Calculated properties

Within N12, Cr5Si in Cmmm, #65 (under an applied pressure of 5 GPa) is found to have a density of states within about 0.2 eV of the Fermi level of 0.735 states/eV per atom, a spin polarisation near the Fermi level of -10.33 % and a largest spin moment on one atom of 0.858 μB.

Ca2NiAu3Ga4 in P-4m2 (+3.6% biaxial strain in the (100) plane) was studied in r²SCAN (remark: doubtful), where its density of states within about 0.2 eV of the Fermi level equals 0.478 states/eV per atom and its energy relative to the unstrained cell equals 17.66 meV/atom.

Within HSE06+D3(BJ), TaZrS2Te2 in P3m1, #156 is found to have a density of states within about 0.2 eV of the Fermi level of 0.406 states/eV per atom.

Within TM, RuSi in Fm-3m, #225 is found to have a density of states within about 0.2 eV of the Fermi level of 0.363 states/eV per atom and an energy relative to the P4/nmm structure of 586.0 meV/atom.

Within LDA (VWN), Co4CuV5 in P4/mmm, #123 is found to have a density of states within about 0.2 eV of the Fermi level of 1.142 states/eV per atom.

Within optPBE-vdW, GaLiPdBa in R3m, #160 is found to have a density of states within about 0.2 eV of the Fermi level of 0.787 states/eV per atom and a mean Fermi velocity of 3.298 10⁵ m/s.

Within PBEsol, In3Pd in Pmmn, #59 (remark: doubtful: the k-mesh, or the interpolation on it, may be too coarse) is found to have a density of states within about 0.2 eV of the Fermi level of 0.403 states/eV per atom.

Within PBEsol, Zr3O in P6322 (at 20 GPa) is found to have a density of states within about 0.2 eV of the Fermi level of 0.590 states/eV per atom.

Within PBEsol+SOC, GaCoMnTi in F-43m, #216 ((001) plane strained biaxially by -2.4%, remaining dimensions unchanged) is found to have a density of states within about 0.2 eV of the Fermi level of 1.021 states/eV per atom, a largest spin moment on one atom of 0.852 μB and a largest orbital moment on one atom, in size of 0.041 μB.

Sn4Hg4EuSr in P4mm, #99 was studied in r²SCAN (remark: doubtful), where its density of states within about 0.2 eV of the Fermi level equals 0.300 states/eV per atom.

Within TM, Cr2V2C3 in C2/m, #12 (+1% (001) biaxial strain) is found to have a density of states within about 0.2 eV of the Fermi level of 0.673 states/eV per atom.

Al2Ti5C3 MAX phase was studied in HSE06, where its density of states within about 0.2 eV of the Fermi level equals 0.225 states/eV per atom.

Within optB86b-vdW, NiPt2Si3 in R3m, #160 is found to have a density of states within about 0.2 eV of the Fermi level of 0.391 states/eV per atom.

Within SCAN+rVV10, AgRh3Ir2 in P3m1, #156 (under uniaxial strain of -1.5% in the [0001] direction) is found to have a density of states within about 0.2 eV of the Fermi level of 1.059 states/eV per atom, an energy relative to the unstrained cell of 3.104 meV/atom and a uniaxial stress, positive in tension of -5.009 GPa.

Within r²SCAN, MgHf4C2As in P-6m2, #187 (under uniaxial strain of -0.8% in the [0001] direction) is found to have a density of states within about 0.2 eV of the Fermi level of 0.518 states/eV per atom, an energy relative to the unstrained cell of 0.658 meV/atom and a uniaxial stress, positive in tension of -1.550 GPa.

Within PBEsol, Ta2Se3 in P21/m, #11 ((001) plane strained biaxially by +3%, remaining dimensions unchanged) is found to have a density of states within about 0.2 eV of the Fermi level of 0.432 states/eV per atom, an energy relative to the unstrained cell of 20.70 meV/atom and a mean in-plane stress, positive in tension of 5.140 GPa.